Simulation summary

* ordered Cu3Al0.5Ga0.5 (Pmm2, orthorhombic), keeping the Cu6AlSn lattice: optB88-vdW N(E) within ~0.2 eV of EF 0.332 states/eV per atom